{"compound": "Au3 Ir3 La8 Rh1", "space_group": "R-3m", "method": "HSE06", "density of states within about 0.4 eV of the Fermi energy [states/eV per atom]": 0.463}
{"compound": "Ca2Pd3Sn2", "space_group": "R3m", "method": "PBEsol", "density of states within about 0.4 eV of the Fermi energy [states/eV per atom]": 0.518, "arithmetic mean of the Voigt and Reuss shear moduli [GPa]": 29.58, "aggregate Young's modulus Y (VRH) [GPa]": 78.78, "elastic tensor component C11 [GPa]": 124.3, "elastic tensor component C12 [GPa]": 72.35, "elastic tensor component C13 [GPa]": 54.00}